Ca2MnTaO6 (space group P-1, #2)
functional: r2SCAN+U
valence-band separation Ev1 − Ev2 within the VBM spin channel: 0.01 eV

Hf2NiPt (space group P21/m, #11)
functional: DFT (r2SCAN)
C11: 251 GPa
C12: 149 GPa
C13: 138 GPa
C22: 256 GPa
C23: 157 GPa
C33: 205 GPa

C16H20O3S (space group Cc, #9)
functional: r2SCAN+rVV10
average electron effective mass: 4.10 m₀

Ti5Ga2Sb (space group I4/mcm, #140)
functional: DFT (r2SCAN)
spin contribution to the total magnetic moment with SOC: 1.98 μB per formula unit

Ca2V3O8 (space group P63, #173)
functional: r2SCAN+U
band-gap shift per unit pressure: -5.1 meV/GPa
calculated dE_g/d ln V: 0.62 eV
calculated hydrostatic deformation potential of the lowest direct gap (dE/d ln V): 0.69 eV
fractional change in magnetic moment per fractional change in volume: 0.40
bulk modulus: 123 GPa

LiMgIrO4 (space group Imma)
functional: DFT (r2SCAN)
mh* (∥ b): 0.62 m₀
hole effective mass along the a axis: 3.3 m₀

MgTi2Si4O12 (space group P1, #1)
functional: r2SCAN+U
titanium 3d occupation number per atom: 2.1
occupied Ti 3d band center relative to the valence band maximum: -3.56 eV
silicon 3p occupation number per atom: 0.9
occupied Si 3p band center relative to the valence band maximum: -7.40 eV
oxygen 2p occupation number per atom: 5.2
occupied O 2p band center relative to the valence band maximum: -5.65 eV

Sr3CuMnO6 (space group C2/c, #15)
functional: hybrid DFT (HSE06)
largest magnitude of the magnetisation integrated over one Mn-centred atomic sphere: 2.65 μ_B
largest magnitude of the magnetisation integrated over one Cu-centred atomic sphere: 0.70 μ_B
largest magnitude of the magnetisation integrated over one O-centred atomic sphere: 0.10 μ_B

Mg4FeO5 (space group P-1)
functional: r2SCAN+U shifted to the HSE06 gap
refractive index (589 nm, 25° from c): 1.82
refractive index n at 17° from [100] (λ = 589 nm): 1.82
n(589 nm) at 36° from the b axis: 1.83

La2PtCu (space group P21/m)
functional: DFT (r2SCAN)
copper 3d occupation number per atom: 9.7
occupied Cu 3d band center relative to the Fermi level: -3.14 eV

LaYIrO6 (space group P-31c)
functional: DFT (r2SCAN)
band-gap shift per unit pressure: -4.9 meV/GPa
calculated dE_g/d ln V: 0.58 eV
calculated hydrostatic deformation potential of the lowest direct gap (dE/d ln V): 1.04 eV
fractional change in magnetic moment per fractional change in volume: 0.12
bulk modulus: 119 GPa

Co3Ir (space group Cmmm, #65), 193Ir Mössbauer parameters
functional: DFT (r2SCAN)
Ir Mössbauer isomer shift with respect to iridium metal: 0.88 mm/s